With HSE06 on r2SCAN geometries, we obtain for MgZnO2:In (space group Pmc2₁) with In substituting 6.25% of Zn, [In_Zn] = 1.3×10²¹ cm⁻³ (ordered alloy, periodic dopants in charge state q = 0, undoped lattice parameters from r2SCAN, w/o SOC) (remark: not checked against measurements) a Fermi level above the conduction band edge (undoped host with as many electrons in rigid bands) of 1.103 eV and a density of states at the Fermi level (undoped host with as many electrons in rigid bands) of 2.2e+21 per eV per cm³.
Calculations on the reaction Ir(CH2CHCH2)3(g) + 3 HCHO(g) → Ir(s) + 3 CH2CCH2(g) + 3 CO(g) + 9/2 H2(g) with optB88-vdW//rev-vdW-DF2 (remark: this method missed its lab check, putting depositions too far uphill) yield an electronic reaction energy of 4.35 eV, a reaction free energy with each gas at 1 bar (200 °C) of -1.16 eV, a reaction free energy with each gas at 1 bar (300 °C) of -2.09 eV and a reaction free energy with each gas at 1 bar (400 °C) of -3.03 eV.
Calculations on TiAl3 (I4/mmm) (tI8 D0₂₂, stretched along [100] under uniaxial stress) with RPBE (remark: the same calculation in r2SCAN missed its lab check) yield an ideal tensile strength (first peak of the true stress) of 16.0 GPa.
With DD-PBE0 on HSE06 geometries, we obtain for Sr on Hf's site next to Y on Hf's site in HfZrO4 (Pc) (polar orthorhombic phase, Hf and Zr in alternate (001) planes, charge 0, spin 1/2, about C1 symmetry, nucleus: Zr with 7 O at 2.06 to 2.23 Å, 2.13 Å from the atom with the most spin) (remark: a lower, rearranged state exists; the isotropic part lacks core polarization) an axial ⁹¹Zr hyperfine coupling b (A∥ = a + 2b) of -0.45 MHz.
With rev-vdW-DF2, we obtain for Mo((CH3)3CN)2(N(CH3)2)2* → Mo((CH3)3CN)2(CH3NCH2)(N(CH3)2)* + H* on Mo(110) at an Zn precoverage of 14.3 nm⁻² (simulation cell of 1.75 nm² in the surface plane) a C-H distance in the transition state (breaking bond) of 2.49 Å, a magnitude of the transition state's imaginary frequency (rigid slab) of 159 cm-1, a net Bader charge on the adsorbate in the transition state of -0.37 e and a zero-point correction to the forward barrier of -0.23 eV.
With r2SCAN+rVV10, we obtain for a shorted capacitor of polar (Pca21) HfO2 (001) between W(110) electrodes (8 cation planes thick, bcc W strained to fit the film, abrupt single-domain model, polarization counted from cubic fluorite, with 1/2 N added for each outermost cation at its top interface, polarized toward the top interface, at the interface that the polarization points toward) (remark: not checked against measurements) an areal density of contacts from the film's Hf to the electrode's W of 29.3 per nm², a shortest length of contacts from the film's Hf to the electrode's W of 2.86 Å and a mean length of contacts from the film's Hf to the electrode's W of 3.35 Å.
Calculations on the reactant complex of the gas-phase reaction CoCp2 + Si(OH)3(Si(OH)3) → Co(Si(OH)3)Cp + Si(OH)3(cyclo[CHCHCHCHCH]) (doublet; second reactant: a molecular model of an oxygen vacancy, which is an Si-Si bond; surface modeled: silica) with PBE0-D3(BJ)//ωB97X-D3(BJ) (remark: not checked against measurements) yield an enthalpy at 298 K relative to the separated reactants of -26.1 kJ/mol.
Calculations on strontium at the indium position in ordered In0.125Al0.875N (Cm) (ordered alloy) with r2SCAN with HSE06 band edges + a polaron self-interaction correction (remark: such peaks were too low in GaN; this method missed its lab check on levels) yield an emission peak if radiative (electron capture at charge 0) of 2.00 eV.